AlHfTa (P63/mmc)
functional: PBEsol
cell volume per atom: 17.9 Å^3/atom